Formula & Space group & Case & Functional & Remark & ω_max(Γ) [cm-1] \\
\hline
tetragonal intermetallic Sc₂AgAl & No. 123 & same cell size and shape as Sc₂CuAl & DFT-r2SCAN & without LO-TO splitting & 317 \\
monoclinic cesium calcium magnesium sulfide (Cs₂CaMg₂S₄) & No. 12 & - & DFT-PBEsol & without LO-TO splitting & 389 \\
tetragonal B₂AsN & No. 115 & - & DFT-PBEsol & without LO-TO splitting & 837 \\
tetragonal intermetallic Y₄AuZn & No. 123 & - & WC & without LO-TO splitting & 150 \\